Simulation summary

HfMo3N4 (hafnium molybdenum nitride) (#12) | r2SCAN | volume: 10.5 Å³/atom
LaTa2Sn2 intermetallic (#139) | rMS-RPBEl | volume: 23.7 Å³/atom